Simulation summary

According to HSE06 on r2SCAN geometries, an O atom (bonded to 4 Zn; 3.12 Å from the defect) at two interstitial H from a split H2 (charge 0; as one H on metal and a hydroxyl; the metals nearest to either H are Zn at 1.7 Å, Zn at 1.8 Å, Ga at 2.3 Å, Zn at 2.5 Å and In at 2.7 Å) in a-InGaZnO (In:Ga:Zn = 1:3:6) (remark: such values missed their lab check; a learned potential made the glass) has a quadrupole coupling C_Q of ¹⁷O of 1.78 MHz.
At the LAK on r2SCAN geometries level, an O atom (bonded to 3 Ga and 1 Zn; 3.88 Å from the defect) at an O vacancy (charge +2; the missing O was bonded to 2 Ga and 2 Zn; nearest metals Ga at 2.2 Å, Ga at 2.4 Å, Zn at 2.5 Å, Zn at 2.8 Å and Ga at 3.4 Å) in amorphous oxide of Ga and Zn in the atomic ratio 5:1 (remark: such values missed their lab check; a learned potential made the glass) shows a quadrupole coupling C_Q of ¹⁷O of 4.01 MHz.